monoclinic Ti2TaSi4Ge2 (space group C2) by DFT-HSE06 → calculated energy band gap 0.00 eV
ScVAu4 (space group P4/mmm), (110) surface, 9.7 Å film by DFT-PBEsol → DOS within ~0.2 eV of EF 0.694 states/eV per atom, largest single-site spin moment (m_max) 1.864 μB
tetragonal Ti2Ni2Al (space group P4/mbm), copper incorporated on the nickel sublattice (Cu_{Ni}), 1 in 12 by r2SCAN+rVV10 (remark: doubtful: it includes the strain energy of another functional's geometry) → substitution energy E_sub 0.60 eV
hexagonal hafnium diboride, chromium incorporated on the hafnium sublattice (Cr_{Hf}), 1 in 8 by SCAN (remark: doubtful: it includes the strain energy of another functional's geometry) → substitution energy E_sub 3.19 eV
trigonal AcHgO6I (space group P312), neutral interstitial iodine (I_{i}), 27-atom cell, from the pure elements by LAK (remark: doubtful: it includes the strain energy of another functional's geometry) → defect formation enthalpy ΔHf 3.31 eV
hexagonal YAu2In(11-20) surface (space group P6_3/mmc), 9.4 Å film by r2SCAN+SOC → calculated energy band gap 0.00 eV
zeta-Cu10Sn3 (space group P6_3/m), gold incorporated on the copper sublattice (Au_{Cu}) (site 2 of 4), 1 in 20 by SevenNet-l3i5 (machine-learned potential) → substitution energy E_sub 0.11 eV
monoclinic Ga3AlB4N8 (space group Pm), carbon incorporated on the nitrogen sublattice (C_{N}) (site 2 of 8), 6.25% C by mBEEF (remark: doubtful: the moment doesn't fit the electron count, so bands are partly filled on this k-mesh) → M_tot per cell 0.500 μB, largest single-site spin moment (m_max) 0.177 μB
cubic platinum pernitride (PtN2) (space group Pa-3), tantalum incorporated on the platinum sublattice (Ta_{Pt}), 1 in 8 by TASK → M_tot per cell 1 μB, largest single-site spin moment (m_max) 0.668 μB
orthorhombic Sr2Rh4CuSb3 (space group C222) by PBEsol+DMFT → largest screened d-shell local moment in the paramagnetic phase 0.073 μB, maximum equal-time d-shell moment 1.154 μB
trigonal CoAgAl3 (space group P3m1), silicon incorporated on the aluminum sublattice (Si_{Al}) (9-fold site), 1 in 27 by DFT-r2SCAN → DOS within ~0.4 eV of EF 0.273 states/eV per atom
rhombohedral potassium hexafluorophosphate (KPF6) (space group R-3), (11-20) slab, 11.0 Å film by r2SCAN+D3(BJ)-ATM → E_surf 0.19 J/m²
tetragonal V5Cr4Zn (space group P4/mmm) by HSE12s → DOS within ~0.2 eV of EF 0.616 states/eV per atom
tetragonal Ba2AgZn3Sb4 (space group P-4m2) by MS-B86bl → ΔHf -0.51 eV atom⁻¹
Zr3Ta4C7 (space group P1), neutral C vacancy (site 3 of 7), 42-atom cell by DFT-PBEsol → DOS within ~0.4 eV of EF 0.257 states/eV per atom
rhombohedral La2Zr3Zn2(11-20) surface (space group R3m), 12.7 Å film by DFT-PBEsol → E_surf 1.27 J/m²
triclinic GaAl4As2Sb3 (space group P1), neutral oxygen at an interstitial site (O_{i}), 40-atom cell, from the pure elements by DFT-PBEsol → defect formation enthalpy ΔHf -1.82 eV
triclinic Al3InGa6P10 (space group P1) by MACE-MPA-0+D3(BJ) (machine-learned potential) → Voigt–Reuss–Hill shear modulus 40.61 GPa, VRH-averaged elastic modulus E 105.5 GPa, highest zone-center phonon frequency of the computed cell 439.3 cm⁻¹, energy of mixing ΔE_mix (reference states: In2Ga3P5 and Al2Ga3P5, both in space group Imm2) 2.484 meV/atom, Poisson's ratio (Voigt–Reuss–Hill average) 0.299, estimated Vickers hardness (empirical correlation) 6.132 GPa
MgZrSb (space group P4/nmm) by SOGGA → volume per atom 22.6 Å3/atom
orthorhombic MgZnS2(010) surface (space group Pnma), 9.1 Å film by DFT-HSE06 → E_surf 0.65 J/m²
monoclinic HfZr2N3 (space group P2_1/m) by rev-vdW-DF2 → DOS within ~0.4 eV of EF 0.319 states/eV per atom
trigonal Ta2WMoS8 (space group P3m1) by rVV10 → DOS within ~0.4 eV of EF 0.342 states/eV per atom
monoclinic PbCdI4 (space group C2/m), aluminum incorporated on the cadmium sublattice (Al_{Cd}), 1 in 6 by vdW-DF-cx → substitution energy E_sub 0.60 eV
tetragonal Mg2Rh2Zn (space group P4/mbm), neutral magnesium on the zinc site (Mg_{Zn}), 40-atom cell by DFT-PBEsol → DOS within ~0.4 eV of EF 0.546 states/eV per atom